First-principles data

With r2SCAN, we obtain for Sc₄BiPTe₂ (P2/m, #10) a free-carrier plasma frequency of 3.02 eV, a √⟨v_F²⟩ of 4.02 ×10⁵ m/s, a resistivity–mean free path product (ρλ) of 22.7 ×10⁻¹⁶ Ω m², a minimum plasma frequency of 2.44 eV, a largest intraband plasma frequency of 3.59 eV and a ρλ along the most favorable axis of 16.4 ×10⁻¹⁶ Ω m².